{"compound": "gaseous SeCl(OtBu)", "system": "name: (tert-butoxo)chloroselenium", "method": "ωB97M-V//ωB97X-D3(BJ)", "Se 4p weight in the hole orbital created by vertical ionization [%]": 74, "Cl 3p weight in the hole orbital created by vertical ionization [%]": 14, "O 2p weight in the hole orbital created by vertical ionization [%]": 6, "rms radius of the hole orbital for vertical ionization [angstrom]": 1.7}